Simulation summary

orthorhombic ordered GaSe0.5S0.5 in Pmn21, (100) slab, 9.3 Å thin film
functional: PBE0@PBE
theoretical smallest direct gap: 2.970 eV

InGa2Sb3 in I-4m2
functional: r2SCAN
remark: doubtful: the gap is so narrow that the bands may be crossed or inverted
theoretical smallest direct gap: 0.117 eV